Calculated properties

We ran r²SCAN on a (112)-oriented surface of SrPtSn3 (I4mm) and found that its surface formation energy is 0.61 J/m^2.
We ran r²SCAN on a (211)-oriented surface of CaMg4Zn (Pmma) and found that its surface formation energy is 0.74 J/m^2.
When a (11-21)-oriented surface of CuSn2Sb3 (P3m1) is calculated with r2SCAN+rVV10, the surface formation energy is 0.44 J/m^2.
We ran r2SCAN+rVV10 on a (310)-oriented surface of Zn4Si2O7(OH)2·H2O (Imm2) (remark: perhaps lowered by a distortion) and found that its surface formation energy is 0.85 J/m^2.
When a (301)-oriented surface of SbSeI (Pnma) is calculated with r2SCAN+rVV10, the surface formation energy is 0.22 J/m^2.
We ran r²SCAN on a (110)-oriented surface of HoB6 (Pm-3m) and found that its surface formation energy is 1.62 J/m^2.
When a (10-14)-oriented surface of Rh3Cu (R-3m) is calculated with r²SCAN, the surface formation energy is 2.10 J/m^2.
When the (102) surface of YBiTe (Pnma) is calculated with r2SCAN+rVV10, the surface formation energy is 0.69 J/m^2.
When a (110)-oriented surface of orthorhombic LiGaSe2 is calculated with r²SCAN, the surface formation energy is 0.46 J/m^2.
We ran r²SCAN on a (100)-oriented surface of LaIr2Ge2 (P4/nmm) and found that its surface formation energy is 1.34 J/m^2.
When a (023)-oriented surface of AlTi2O5 (Cmc21) is calculated with r²SCAN, the surface formation energy is 0.92 J/m^2.
When the (001) surface of CuCd2AlS4 (Cm) is calculated with r²SCAN, the surface formation energy is 0.39 J/m^2.
We ran r2SCAN+rVV10 on a (0001)-oriented surface of HfSe (P-6m2) and found that its surface formation energy is 1.74 J/m^2.
We ran r2SCAN+rVV10 on a (100)-oriented surface of trirutile ZnTa2O6 and found that its surface formation energy is 1.36 J/m^2.
When the (11-1) surface of Zn2Ge2AsP3 (C2) is calculated with r²SCAN, the surface formation energy is 0.83 J/m^2.
We ran r²SCAN on a (112)-oriented surface of Cu3AsO4 (I-42m) and found that its surface formation energy is 0.05 J/m^2.